First-principles data

| Formula | Symmetry | Functional | ΔE_f [eV atom⁻¹] | measured |
|---|---|---|---|---|
| Ag2BeGeS4 | I-4 | r2SCAN meta-GGA | -0.5 | - |
| Be2GeSiAs4 | I-4 | HSE06 hybrid DFT | -0.3 | - |
| Pt3Hf3Re8Se12S16 | P-1 | vdW-DF-cx | -0.7 | - |
| V5Si2P2 | Cmce | DFT (PBEsol) | -0.7 | - |
| In2Ga3O7 | C2/m | r2SCAN meta-GGA | -1.9 | - |
| Be6GeO8 | I-42m | r2SCAN meta-GGA | -2.7 | - |
| Ba9Cd4Sb8Te | Imm2 | r²SCAN+rVV10 | -1.1 | - |
| Sc4Mo5C9 | P6_3/mmc | r2SCAN meta-GGA | -0.4 | - |
| Ti2AlC MAX phase | P6_3/mmc | r2SCAN meta-GGA | -0.8 | - |
| Pd2GeP2Se | P-1 | r²SCAN+rVV10 | -0.4 | - |
| CdIr2Se4 | P-3m1 | r2SCAN meta-GGA | -0.3 | - |
| ZrGe | Pnma | r2SCAN meta-GGA | -0.9 | - |
| NbTcSi | P-62m | r2SCAN meta-GGA | -0.7 | - |
| Mg4RhCu | I422 | r2SCAN meta-GGA | -0.3 | - |
| AgCd3 | I4/mmm | r2SCAN meta-GGA | 0.0 | AgCd3 (P63/mmc): formation enthalpy = -20 kJ/mol, or -0.052 eV/atom (298 K) |
| MoAl2 | P6222 | r2SCAN meta-GGA | -0.2 | - |